{"formula": "surface reaction CCHCHCHCHCC(ads) + O(ads) → CCHCHCCHCC(ads) + OH(ads) on Ru(10-15)", "xc": "harmonic transition-state theory on optB88-vdW//rev-vdW-DF2", "remark": "the same calculation in rev-vdW-DF2 missed its lab check on barriers; the barrier may be far too high, as the path may not begin at the reactant's lowest pose", "log10 of the forward rate constant in s⁻¹ at 200 °C, per site at unit coverages": -2.3, "log10 of the forward rate constant in s⁻¹ at 300 °C, per site at unit coverages": 0.5, "log10 of the forward rate constant in s⁻¹ at 400 °C, per site at unit coverages": 2.5, "log10(k_rev/s⁻¹) at 300 °C, per site at unit coverages": 0.2}
{"formula": "Al(CH3)I(a) → AlI(a) + CH3(a) on the molybdenum (111) surface", "xc": "harmonic transition-state theory on RPBE//rev-vdW-DF2", "log10(kf/s⁻¹) at 200 °C": 10.3, "log10(kf/s⁻¹) at 300 °C": 10.8, "log10(kf/s⁻¹) at 400 °C": 11.2, "log10(k_rev/s⁻¹) at 300 °C, per site at unit coverages": 10.5}
{"formula": "the reaction Rh(acac)(CO)2* + H* → Rh(CO)2* + Hacac* on Rh(111) precovered with 10.2 H per nm²", "case": "1.57 nm² cell, Hacac: acetylacetone (enol), acac: acetylacetonate", "xc": "harmonic transition-state theory on rev-vdW-DF2", "remark": "this method missed its lab check on clean surfaces' barriers; the barrier may be too low, as DFT didn't follow the whole path; DFT didn't follow the whole path; may be too fast, as any rise to the separated fragments isn't counted", "log10 of the forward rate constant in s⁻¹ at 200 °C, per site at unit coverages": -6.1, "log10 of the forward rate constant in s⁻¹ at 300 °C, per site at unit coverages": -2.7, "log10 of the forward rate constant in s⁻¹ at 400 °C, per site at unit coverages": -0.4}
{"formula": "surface reaction HCOOH(ads) + Cl(ads) → HCOO(ads) + HCl(ads) on Ir(111)", "xc": "harmonic transition-state theory on RPBE//rev-vdW-DF2", "log10 of the forward rate constant in s⁻¹ at 200 °C, per site at unit coverages": 8.8, "log10 of the forward rate constant in s⁻¹ at 300 °C, per site at unit coverages": 9.4, "log10 of the forward rate constant in s⁻¹ at 400 °C, per site at unit coverages": 9.8}